| Crystal | System | Method | Remark | Result |
|---|---|---|---|---|
| aqueous species Fe(C₂H₆NO)(H₂O)₄²⁺ | octahedral, sextet, ligand bound by 1 alcohol O and 1 amine N; ligand, in any protonation state: ethanolamine | ωB97M-V/SMD//B3LYP-D4 with no outer waters | - | Wiberg bond order from Fe to the ligand's alcohol O 0.72; Wiberg bond index between Fe and the amine N of the ligand 0.28; lowest Fe–OH2 Wiberg bond index 0.17; maximum iron–water bond order (Wiberg) 0.21 |
| SiH₂I₂(a) → SiH₂I(a) + I(a) step on the C49-TiSi₂(021) slab terminated by Si (bulk cell with a < c < b) | - | optB88-vdW//rev-vdW-DF2 | the same calculation in rev-vdW-DF2 missed its lab check; it probably has a faster way to split; the saddle is mainly another motion than the bond's breaking; further bonds break past the saddle | E_a from the adsorbed reactant 0.11 eV; transition-state energy relative to the gas-phase reactant -0.48 eV |
| SnSe₂ on GaSe (antiparallel heterobilayer, AbbA AcB stacking) | stacking sequence read from the bottom up, capital letters denote anions, lattice-matched by strain | HSE06-D3(BJ) on r2SCAN+rVV10 geometries | not checked against measurements | electrostatic potential offset between vacuum plateaus (top minus bottom) -24.2 mV |
| O vacancy with added F near the interface of orthorhombic Hf0.5Zr0.5O2(100) on amorphous SiO2 | located 0.3 Å inside the orthorhombic Hf₀.₅Zr₀.₅O₂ layer from interface 1 | HISS | one site in one model; shallow levels aren't counted | stable charge across the gap of orthorhombic Hf0.5Zr0.5O2 1 e |